First-principles data

Compound  Symmetry  Method  Result
CdGe7Te8  R3m  r2SCAN+rVV10  shear modulus 22 GPa; Young's modulus 56 GPa
Nd₅Bi₃  P6₃/mcm  r2SCAN+rVV10  density 8.85 g/cm³; energy above competing phases -23 meV/atom; states at Fermi level 0.81 per eV per atom